Calculated properties

formula; case; method; remark; result
antipolar Pbca Hf0.5Zr0.5O2 co-doped with 6.25% La and 6.25% Ga on the cation sublattice and charge-compensated by 3.12% vacancies on the O sublattice; stress-free, one quasi-random Hf14Zr14La2Ga2O62 cell; r²SCAN; not checked against measurements; relative energy with respect to the ferroelectric Pca2_1 phase -1.1 meV per formula unit
amorphous HfO2 with 6.7 OH groups/nm²; N atom (bonded to 3 H, and to Hf of the surface) of intact adsorbed NH3, coverage 0.84 per nm²; HSE06 ΔSCF on r2SCAN+rVV10 geometries; "its lab check passed, but had no case like this; one small patch, and a learned potential made the glass"; N 1s XPS binding energy referred to the vacuum level of the surface before adsorption and calibrated to a single measured peak 405.23 eV
the reaction MoOCl2* → MoOCl* + Cl* on Si-terminated hexagonal MoSi2(10-11); -; harmonic transition-state theory on rev-vdW-DF2; this method missed its lab check on barriers; "200 °C forward rate constant, log10(k/s⁻¹) 3.2; 300 °C forward rate constant, log10(k/s⁻¹) 4.9; 400 °C forward rate constant, log10(k/s⁻¹) 6.1; common logarithm of the rate constant of the back reaction in s⁻¹ per site, at 300 °C and unit coverages 4.7"
polar o-ZrO2 with 25% of the cations replaced by Sn; stress-free, one quasi-random Zr24Sn8O64 cell, single domain, axis 1 the long one and 3 along the polarization as counted from fluorite; r²SCAN; not checked against measurements; film piezoelectric modulus d33,f under substrate clamping, along c -9.53 pm/V
amorphous InGaZnO_x (In/Ga/Zn molar ratio 5/1/6); "In atom (neighbours O at 2.12, 2.17, 2.18, 2.18, 2.24 and 2.24 Å; nearest metal Zn at 2.88 Å; 3.36 Å from the defect) at interstitial H (charge 0; as H on metal; nearest metals Zn at 1.7 Å, In at 2.5 Å, Zn at 3.1 Å, In at 3.1 Å and In at 3.3 Å)"; HSE06 on r2SCAN geometries; "a learned potential made the glass; the structure isn't a minimum in HSE06; this method's Ga and In couplings were 30 to 70% too small in two measured radicals; the isotropic part lacks core polarization; this form is never the stable one in HSE06"; "¹¹⁵In Fermi contact hyperfine coupling -45.0 MHz; smallest-magnitude eigenvalue of the In-115 hyperfine matrix -43.6 MHz; ¹¹⁵In HFCC (intermediate-magnitude principal component) -44.6 MHz; principal hyperfine parameter Aii of ¹¹⁵In (largest in magnitude) -46.9 MHz"
gas-phase reaction SiHCl3 → SiCl3 + H; -; a collision-limit estimate on ωB97M-V//PBE0-D3(BJ); not checked against measurements; "log10 of the upper limit to the high-pressure-limit rate constant (s⁻¹) at 200 °C -25.9; log10 of the upper limit to the high-pressure-limit rate constant (s⁻¹) at 300 °C -18.4; log10 of the upper limit to the high-pressure-limit rate constant (s⁻¹) at 400 °C -13.2"
slab model of the orthorhombic Pca21 ZrO2 (111) surface (free-standing, 4 cation layers); polar axis c, 1×2 cell, with 1 × (O²⁻ added on the positive face and O²⁻ taken off on the negative face) per 92 Å² cell; r2SCAN+rVV10; not checked against measurements; "mean bond distance from O to its 2 nearest-neighbor cations at the surface the polarization points toward 2.01 angstrom; mean Bader charge qB of μ_2-O at the surface on the positive side of the polarization -1.27 e; mean bond distance from O to its 3 nearest-neighbor cations at the surface the polarization points toward 2.16 angstrom; mean Bader charge qB of μ_3-O at the surface on the positive side of the polarization -1.34 e; mean bond distance from O to its 4 nearest-neighbor cations at the surface the polarization points toward 2.22 angstrom; mean Bader charge qB of μ_4-O at the surface on the positive side of the polarization -1.36 e"
adsorbed CH3NCH2 on Ni/Si-terminated NiSi(111); -; detailed balance with unit sticking on RPBE//rev-vdW-DF2; the same calculation in rev-vdW-DF2 missed its lab check on binding energies; "desorption rate constant at 200 °C, log10(k/s⁻¹) 3.5; desorption rate constant at 300 °C, log10(k/s⁻¹) 6.0; desorption rate constant at 400 °C, log10(k/s⁻¹) 7.8"
reaction AsS2(g) + e⁻ → AsS⁺(g) + S⁻(g) + e⁻; -; PBE0-D3(BJ)//ωB97X-D3(BJ); not checked against measurements; thermochemical onset at 0 K 8.69 eV
polar orthorhombic (Pca21) ZrO2 with Ce on 6.25% of the cation sites; (001) film at -2% biaxial strain, one quasi-random Zr30Ce2O64 cell; r2SCAN+rVV10; -; "V per cation 33.48 Å^3; avg. polar displacement of anions vs. ideal fluorite lattice sites 0.294 angstrom; σin-plane, mean (+ tensile, − compressive) -9.5 GPa"
sinoite (disilicon dinitride oxide); Cr substituting for Si (CrSi); DD-RSH-CAM; this method missed its lab check on levels; luminescence band width at 300 K for capture of an electron by the defect with charge 0 0.93 eV
amorphous InGaZnO_x (In/Ga/Zn molar ratio 3/2/1); "In atom (neighbours O at 2.08, 2.14, 2.16, 2.16 and 2.25 Å; nearest metal Zn at 3.07 Å; 4.17 Å from the defect) at an O vacancy holding one H (charge 0; as H on metal; the missing O was bonded to 1 In, 1 Ga and 1 Zn; nearest metals Zn at 1.9 Å, Ga at 1.9 Å, In at 2.2 Å, Ga at 3.3 Å and Ga at 3.8 Å)"; HSE06 on r2SCAN geometries; "not checked against measurements; a learned potential made the glass; this method's Ga and In couplings were 30 to 70% too small in two measured radicals; the isotropic part lacks core polarization; this form is never the stable one in HSE06"; "¹¹⁵In Fermi contact hyperfine coupling 113 MHz; smallest-magnitude eigenvalue of the In-115 hyperfine matrix 109 MHz; ¹¹⁵In HFCC (intermediate-magnitude principal component) 109 MHz; principal hyperfine parameter Aii of ¹¹⁵In (largest in magnitude) 119 MHz"